Calculated properties

MnGa2S4 in No. 82
functional: r2SCAN shifted to the HSE06 gap
direct absorption onset at α = 1 μm⁻¹: 3.57 eV
calculated absorption edge offset above E_g: 0.05 eV
direct absorption onset at α = 10 μm⁻¹: 4.00 eV
absorption coefficient at 589 nm from direct transitions: 0.00 per μm
limiting efficiency of a 0.5-micrometre-thick solar cell based on the direct absorption spectrum: 1.0 %

Li2ZnSnO4 in Pc
functional: r2SCAN shifted to the HSE06 gap
direct absorption onset at α = 1 μm⁻¹: 3.70 eV
calculated absorption edge offset above E_g: 0.01 eV
direct absorption onset at α = 10 μm⁻¹: 4.15 eV
absorption coefficient at 589 nm from direct transitions: 0.00 per μm
limiting efficiency of a 0.5-micrometre-thick solar cell based on the direct absorption spectrum: 0.5 %

TlUO2(HSeO3)(SeO3) in P21/c
functional: r2SCAN shifted to the HSE06 gap
direct absorption onset at α = 1 μm⁻¹: 3.86 eV
calculated absorption edge offset above E_g: 0.01 eV
direct absorption onset at α = 10 μm⁻¹: 4.18 eV
absorption coefficient at 589 nm from direct transitions: 0.00 per μm
limiting efficiency of a 0.5-micrometre-thick solar cell based on the direct absorption spectrum: 0.1 %

Sr2V2O7 in No. 12
functional: r2SCAN shifted to the HSE06 gap
direct absorption onset at α = 1 μm⁻¹: 5.08 eV
calculated absorption edge offset above E_g: 0.19 eV
direct absorption onset at α = 10 μm⁻¹: 5.13 eV
absorption coefficient at 589 nm from direct transitions: 0.00 per μm
limiting efficiency of a 0.5-micrometre-thick solar cell based on the direct absorption spectrum: 0.0 %

PbMgCdCl6 in P-31c
functional: r2SCAN shifted to the HSE06 gap+SOC
direct absorption onset at α = 1 μm⁻¹: 4.10 eV
calculated absorption edge offset above E_g: 0.01 eV
direct absorption onset at α = 10 μm⁻¹: 4.30 eV
absorption coefficient at 589 nm from direct transitions: 0.00 per μm
limiting efficiency of a 0.5-micrometre-thick solar cell based on the direct absorption spectrum: 0.0 %

Al2O3 in No. 15
functional: r2SCAN shifted to the HSE06 gap
direct absorption onset at α = 1 μm⁻¹: 6.76 eV
calculated absorption edge offset above E_g: 0.45 eV
direct absorption onset at α = 10 μm⁻¹: 8.28 eV
absorption coefficient at 589 nm from direct transitions: 0.00 per μm
limiting efficiency of a 0.5-micrometre-thick solar cell based on the direct absorption spectrum: 0.0 %

Tl2ZnBr3Cl in No. 11
functional: r2SCAN shifted to the HSE06 gap+SOC
direct absorption onset at α = 1 μm⁻¹: 3.91 eV
calculated absorption edge offset above E_g: 0.12 eV
direct absorption onset at α = 10 μm⁻¹: 4.32 eV
absorption coefficient at 589 nm from direct transitions: 0.00 per μm
limiting efficiency of a 0.5-micrometre-thick solar cell based on the direct absorption spectrum: 0.1 %

C10H9Cl2N3Zn in No. 2
functional: r2SCAN+rVV10 shifted to the HSE06 gap
direct absorption onset at α = 1 μm⁻¹: 3.93 eV
calculated absorption edge offset above E_g: 0.04 eV
direct absorption onset at α = 10 μm⁻¹: 3.97 eV
absorption coefficient at 589 nm from direct transitions: 0.00 per μm
limiting efficiency of a 0.5-micrometre-thick solar cell based on the direct absorption spectrum: 0.1 %

Rb2AgBr3 in Pnma
functional: r2SCAN+rVV10 shifted to the HSE06 gap
direct absorption onset at α = 1 μm⁻¹: 4.05 eV
calculated absorption edge offset above E_g: 0.04 eV
direct absorption onset at α = 10 μm⁻¹: 4.79 eV
absorption coefficient at 589 nm from direct transitions: 0.00 per μm
limiting efficiency of a 0.5-micrometre-thick solar cell based on the direct absorption spectrum: 0.0 %

SrSe in R3m
functional: r2SCAN+rVV10 shifted to the HSE06 gap
direct absorption onset at α = 1 μm⁻¹: 3.57 eV
calculated absorption edge offset above E_g: 0.39 eV
direct absorption onset at α = 10 μm⁻¹: 3.72 eV
absorption coefficient at 589 nm from direct transitions: 0.00 per μm
limiting efficiency of a 0.5-micrometre-thick solar cell based on the direct absorption spectrum: 0.9 %

C8H18S2Te in No. 15
functional: r2SCAN+rVV10 shifted to the HSE06 gap
direct absorption onset at α = 1 μm⁻¹: 4.07 eV
calculated absorption edge offset above E_g: 0.40 eV
direct absorption onset at α = 10 μm⁻¹: 4.33 eV
absorption coefficient at 589 nm from direct transitions: 0.00 per μm
limiting efficiency of a 0.5-micrometre-thick solar cell based on the direct absorption spectrum: 0.2 %

Rb2Ag2BaCl6 in C2/m
functional: r2SCAN+rVV10 shifted to the HSE06 gap
direct absorption onset at α = 1 μm⁻¹: 4.77 eV
calculated absorption edge offset above E_g: 0.37 eV
direct absorption onset at α = 10 μm⁻¹: 5.58 eV
absorption coefficient at 589 nm from direct transitions: 0.00 per μm
limiting efficiency of a 0.5-micrometre-thick solar cell based on the direct absorption spectrum: 0.0 %